First-principles data

Mg4La5Y3 (I4/mmm); LDA (remark: doubtful: it includes the strain energy of another functional's geometry); energy of mixing from MgLa2 and MgY2 in the P4/mmm structure -4.150 meV/atom